DFT results

Compound, Case, Method, Mean O–Si distance over 2 neighbors of the defect O atom in a 64-site cell with one k-point [Å], Mean C–Si distance over 4 neighbors of the defect C atom in a 64-site cell with one k-point [Å]
Si, "O–C complex (O_i–C_Si), q = 0, point group Cs", HSE06 at r2SCAN's lattice, 1.615, 2.000